amorphous Si3N4 film surface with NH2 and NH site densities of 4.3 and 4.3 nm⁻², respectively, HfCl4 adsorbed on a full inhibitor layer of HCOOH (bound by HCOOH + NH2* → CHO2* + NH3; 4.3 per nm²), less one molecule per cell,, slab cell with a surface area of 1.16 nm² | optB88-vdW//r²SCAN+rVV10 (remark: not checked against measurements; one patch of a glass that a learned potential made; the slab has a lower form) | adsorption energy for molecular (undissociated) adsorption, negative if favorable: -1.50 eV
W (Im-3m), freestanding (110) thin film (t = 0.67 nm), thickness: 3 atomic layers, adsorbate: F (ordered, top side only), coverage: 7 atoms/nm² | r²SCAN | electronic density of states D(E_F) per atom of the conducting material: 0.708 states/(eV atom)
bare Ru(0001), reaction Ru(EtCp)(dmpd) → C14H19Ru* + H* (by C-H scission; Ru(EtCp)(dmpd) = (2,4-dimethylpentadienyl)(ethylcyclopentadienyl)ruthenium) at a full inhibitor layer of butanethiol (bound by BuSH → C4H9S* + ½ H2; 5.7 per nm²), less one molecule per cell,, 1.57 nm² cell, gas at 10 Pa | transition-state theory on r²SCAN+rVV10 (remark: not checked against measurements; a higher saddle may lie on the way; assumes that the H is carried off; with estimated vibrations) | log10 of the net turnover frequency in s⁻¹ at 150 °C, neglecting competing reactions: -20.7 | log10 of the net turnover frequency in s⁻¹ at 250 °C, neglecting competing reactions: -17.0 | log10 of the net turnover frequency in s⁻¹ at 350 °C, neglecting competing reactions: -14.4
amorphous InGaZnO4, Zn atom (neighbours O at 1.92 and 2.00 Å; H at 1.62 and 1.67 Å; nearest metal Ga at 3.01 Å; 1.62 Å from the defect) at an O vacancy holding two H (charge +1; as two H on metals; the missing O was bonded to 1 Ga and 2 Zn; nearest metals Zn at 1.7 Å, Zn at 2.6 Å, Ga at 3.5 Å, Zn at 3.5 Å and Zn at 3.5 Å) | LAK on r²SCAN geometries (remark: a learned potential made the glass; the isotropic part lacks core polarization; this form is never the stable one in HSE06) | isotropic part of the ⁶⁷Zn hyperfine interaction: -88.0 MHz | ⁶⁷Zn HFC tensor principal value of least magnitude: -63.0 MHz | principal ⁶⁷Zn HFCC (middle in magnitude): -93.0 MHz | principal ⁶⁷Zn HFCC (largest in magnitude): -107 MHz
theta-Al2O3 (001) slab model (space group C2/m, 6 cation layers, no substrate), indexed with a = 11.8 Å, b = 2.9 Å, c = 5.6 Å, clean slab biaxially strained by +2% | PBEsol on r²SCAN+rVV10 geometries (remark: not checked against measurements) | surface energy γ (mean of both faces, relative to the equally strained crystal): 1.85 J m-2 | energy relative to the bulk α (corundum, R-3c) phase without strain: 448.4 meV per cation | energy of the equally strained crystal that it was cut from relative to the bulk α (corundum, R-3c) phase without strain: 105.3 meV per cation | absolute electrostatic potential energy difference between the vacuum regions on either side of the slab: 0.00 eV
4H-SiC (P63mc), interstitial Au atom (Au_i), N↑ − N↓ equivalent to 1 μB at q = 0 and 0 μB at q = -1, higher-lying local minimum at q = 0 | HISS (remark: one charge is never the lowest (negative U); such values missed their lab check) | emission FWHM at 0 K for electron capture in charge state 0: 0.36 eV | 0 K emission peak width (FWHM) for capture of a VBM hole by the -1 charge state: 0.39 eV
Co + Y system (two neutral atoms in free space), lowest-lying state found, measured from the free-atom dissociation limit | scalar-relativistic LDA (remark: not checked against measurements) | E_int at R = 2 Å: -5.209 eV
clean Re(0001), etch step CCl4(g) → CCl3 (on 2 Re) + Cl (on 3 Re), where the CCl3 is held only through its Cl, with no bond from its C to the surface (CCl4 breaking its C-Cl bond), A = 1.05 nm² per surface cell | RPBE//r²SCAN+rVV10 (remark: not checked against measurements) | adsorption energy of the unreacted molecule (negative = exothermic): 0.11 eV
N on O's site in amorphous In-Ga-Zn oxide (In:Ga:Zn = 1:1:2), at an O site originally bonded to Ga at 1.92 Å, Zn at 1.94 Å, Zn at 2.03 Å, In at 2.20 Å, Fermi level at the conduction band minimum, against ½N2 and ½O2 | r²SCAN (remark: a learned potential made the glass; not checked against measurements, and a related check on crystals missed; a single hole may be bound too weakly; one site in one model) | formation energy in charge state 0: 4.75 eV
butanal adsorbed on bare TiN(100), undissociated, 0.86 molecules/nm² | vdW-DF2 (remark: the same calculation in r2SCAN+rVV10 missed its lab check) | adsorption energy (negative if bound): -1.17 eV
NiAl (Pm-3m), free-standing 3.04 nm thick (110) film, 15 atomic layers, with 8.6 F atoms/nm² adsorbed in an ordered layer on the top face | r²SCAN | electronic density of states D(E_F) per atom of the conducting material: 0.409 states/(eV atom)
amorphous oxide of In and Zn in the atomic ratio 1:2, O vacancy (charge +1; the missing O was bonded to 4 Zn; nearest metals Zn at 1.9 Å, Zn at 1.9 Å, Zn at 2.0 Å, Zn at 2.4 Å and Zn at 3.4 Å) | r²SCAN (remark: not checked against measurements; a learned potential made the glass; it may ionize in a larger cell; this form is never the stable one in HSE06) | standard deviation of the full EPR spectrum due to In, Ga and H hyperfine splittings: 19.2 mT | standard deviation of the complete electron paramagnetic resonance line shape from hyperfine coupling to all indium, gallium and hydrogen nuclei but the single largest contributor: 17.3 mT | effective fraction of the ~160-atom cell over which the spin is delocalised (participation ratio): 0.118
a-In–Ga–Zn–O with cation ratio In:Ga:Zn = 2:1:2, O atom (of a hydroxyl; neighbours Ga at 2.00 Å (which has 5 O), In at 2.22 Å (6 O), In at 2.26 Å (5 O); H at 0.983 Å; 0.98 Å from the defect) at interstitial H (charge -1; as a hydroxyl; nearest metals Ga at 2.3 Å, In at 2.4 Å, Zn at 2.7 Å, In at 2.7 Å and Zn at 2.8 Å) | HSE06 ΔSCF on r²SCAN geometries (remark: a learned potential made the glass; it may ionize in a larger cell; metals trap two of the electrons, and in HSE06 such forms are almost never as stable as charge +1; without the cell's charged background, about 0.2 eV higher per unit of positive charge) | core-electron binding energy shift ΔCEBE of O 1s from the O mean in the defect-free film: 1.71 eV
the gas-phase reaction GeI4 → GeI3 + I | a collision-limit estimate on ωB97M-V//PBE0-D3(BJ) (remark: not checked against measurements) | log10 of an upper bound on the high-pressure rate constant in s⁻¹ at 200 °C: -5.0 | log10 of an upper bound on the high-pressure rate constant in s⁻¹ at 300 °C: -1.0 | log10 of an upper bound on the high-pressure rate constant in s⁻¹ at 400 °C: 1.8
Pca2_1 ZrO2 (011) slab in vacuum (5 cation layers), c as the polar axis, unpassivated | LDA on r²SCAN+rVV10 geometries (remark: not checked against measurements; it may have no barrier to the lower form; only metastable) | vacuum level step across the film (positive-polarization side minus negative-polarization side): -1.21 eV
Al3Sc (Pm-3m), dissolved Mo, rich limits set by the pure elements or spontaneous vacancies, ignoring other compounds | RPBE on r²SCAN geometries (remark: the same calculation in r2SCAN missed its lab check) | equilibrium activation energy Q for diffusion via Al vacancies in the Al-rich limit, measured from its lowest-energy site: 4.10 eV | equilibrium activation energy Q for diffusion via Al vacancies in the Sc-rich limit, measured from its lowest-energy site: 2.56 eV